MnCoPd2 (Pmmm) by PET-OMat-S (machine-learned potential) -> K_0 130 GPa
PdNi7Ge4Si4 (Pm), +0.8% uniaxial strain along [001] by r2SCAN -> density of states within about 0.4 eV of the Fermi energy 0.294 states/eV per atom, E_strained − E_unstrained 0.244 meV/atom, tension-positive uniaxial stress 0.940 GPa
hcp Cu (P63/mmc) by PBE (remark: doubtful: it includes the strain energy of another functional's geometry) -> ΔE vs. FCC 7.61 meV/atom
Nb2C (Pnma), +0.8% axial strain in the [010] direction by WC -> density of states within about 0.4 eV of the Fermi energy 0.465 states/eV per atom
VOs3B4 (Cmcm) by PBE -> volume per atom 10.4 Å^3/atom
Cu2SiPAs (P4mm) by PBE -> calculated bandgap energy 0.00 eV
Ni2Cu3 (R-3m), +3% uniaxial strain along [0001] by PBEsol -> a 2.464 Å, c-axis length 31.46 Å, density 9.275 g/cc, mean NN distance 2.464 Å, minimum distance from Cu to its nearest neighbors 2.464 Å, longest Cu–X distance (X = first-shell neighbor) 2.574 Å
GaF3 (R-3c) by PBE -> density 4.214 g/cc, mean NN distance 1.924 Å, a 5.102 Å, c-axis length 13.29 Å, mean bond length between the Ga site and its 6 nearest neighbours 1.924 Å; vs lab value: density = 4.47 g/cm³ (trigonal, heated in F2 at 630 C), a = 5, c = 12.97 Å (VF3 type)
Sb2S2Te (I4/mmm), at a pressure of 4 GPa by PBEsol -> volume strain ε_V -5.751 %
MgZn2O3 (P3m1), ε_biax = +0.75% in the (0001) plane by PBE -> a 3.295 Å, c-axis length 7.933 Å, density 4.519 g/cc, mean NN distance 2.000 Å, minimum distance from O to its nearest neighbors 1.995 Å, longest O–X distance (X = first-shell neighbor) 2.017 Å
ZrTi4Nb3N8 (R3m) by PET-OMAD-S (machine-learned potential) -> c44 189.2 GPa, Poisson's ratio from the Hill-averaged bulk and shear moduli 0.274, aggregate compressional wave velocity V_P 8.110 km/s, speed of sound (shear waves, polycrystal) 4.523 km/s, Debye temperature (elastic) 694.4 K
InGa2AlO6 (R3) by LDA (remark: doubtful) -> reciprocal of the direction-averaged inverse hole effective mass 1.586 m_e